DFT results

Within rev-vdW-DF2, the band of the bend of OH bonded to Ga and In (the 3rd highest in wavenumber of 3 such; one mode per cell) at the reacting site after the step O-H* + O-SiH2(NEt2)* → (O)2SiH2* + HNEt2 (earlier: SiH2(NEt2)2 binds at O-H and loses NEt2 as HNEt2) on amorphous InGaZnO4 with 6.9 OH per nm² (1.2 nm² cell) (remark: not checked against measurements; one small patch, and a learned potential made the glass; the product may have lower forms) is found to have an IR intensity per cell from the dynamic dipole normal to the surface of 0.1 km/mol. The band of the bend of SH bonded to Hf and Zn (the highest in wavenumber of 4 such; one mode per cell) at the reacting site after the step S-H* + HfCl4 → S-HfCl3* + HCl on zinc-blende ZnS(110) with 1 ML of H<sub>2</sub>S (one per surface Zn), one-third dissociated into SH and H (1.2 nm² supercell) was studied in PBEsol (remark: not checked against measurements; the product may have lower forms; rough, from few k-points), where its in-plane infrared intensity I<sub>x</sub> + I<sub>y</sub> per cell equals 23 km/mol. Within PBEsol, the band of the up-and-down vibration of H bonded to three Mo (mixed with the in-plane vibration of H bonded to three Mo; one mode per cell) at the reacting site after the step N2H4 → NHNH2* + H* (N2H4 dissociates at a bond to H) on Mo(110), with half a layer of O in threefold hollows (2×1) (1.1 nm² cell) (remark: not checked against measurements; the product may have lower forms) is found to have an IR intensity per cell from the dynamic dipole normal to the surface of 0.9 km/mol. Within rev-vdW-DF2, the band of the antisymmetric deformation of CH3 bonded to N (12 modes per cell) at the reacting site after the step S-H* + Hf(NMe2)4 → S-Hf(NMe2)3* + HNMe2 on SH/H-terminated Ge(100)-(2×1) (one of each per dimer, all SH on the same side of the dimer row) (1.3 nm² supercell) (remark: not checked against measurements; the product may have lower forms) is found to have an IR intensity per cell from the dynamic dipole normal to the surface of 18 km/mol.